Computed values

compound, symmetry, system, functional, remark, result
rhombohedral hafnium orthosilicate, R-3m, "ε_biax = +1.5% in the (0001) plane, all other strains zero", GGA-PBE, -, effective mass of electrons 0.65 m0
orthorhombic rubidium hydroxide, Cmcm, -1% (001) biaxial strain, revPBE, doubtful: it relaxed to a cell whose proportions differ from the given one's by over 8%, softest optical mode frequency at q = 0 (negative if unstable) 55.93 cm-1
orthorhombic PbGeSSe, Pmc21, -, PW91, -, effective mass of electrons 0.23 m0
monoclinic iridium platinum nickel silicide Ir2PtNiSi4, Pm, -1.6% (100) biaxial strain, BLYP, -, density of states N(E) averaged over approximately EF ± 0.2 eV 0.260 states/eV per atom